Simulation summary

[SevenNet-l3i5 (machine-learned potential)] Ag1 B1 Se2 (I-42d) (remark: doubtful: the cell is unstable against strain in DFT): shear modulus (Hill average) = 19.30 GPa, Young's modulus (Hill average) = 52.62 GPa, elastic constant C11 = 97.61 GPa, elastic constant C12 = 60.32 GPa, elastic constant C13 = 51.49 GPa, elastic constant C33 = 69.98 GPa
[DFT-r2SCAN] Cu1 Ni2 Y2 (Immm): density of states within about 0.2 eV of the Fermi level = 0.559 states/eV per atom, shear modulus (Hill average) = 26.39 GPa, Young's modulus (Hill average) = 72.69 GPa, Poisson's ratio (Hill average) = 0.377, longitudinal speed of sound in a polycrystal = 4.465 km/s, transverse speed of sound in a polycrystal = 1.983 km/s